DFT-r2SCAN predicts that BaCu2O4 (space group Cmmm, #65) has a shear modulus of 29 GPa and a Young's modulus of 76 GPa.

r2SCAN+rVV10 predicts that ZnSnN2 (space group P-4m2) has a shear modulus of 71 GPa and a Young's modulus of 184 GPa.

r2SCAN+U predicts that Ni17O24 (space group P2/m, #10) has a shear modulus of 77 GPa and a Young's modulus of 193 GPa.

r2SCAN+U gives Fe2O3 (ferric oxide) (space group C2/c, #15) a shear modulus of 60 GPa and a Young's modulus of 161 GPa. When Fe2O3 (hematite, R-3c) is measured, the shear modulus is 91 GPa (298 K, isotropic average) and the Young's modulus is 275 GPa.